Calculated properties

DFT-HSE06 gives brownmillerite-type Ca2Al2O5 a calculated minimum direct energy gap of 5.34 eV, a density of 3.50 g/cm3 and a formation energy ΔE_cp relative to the most competing phases of 13 meV/atom. Experiment gives it a density of 3.481 g/cm³ (X-ray density).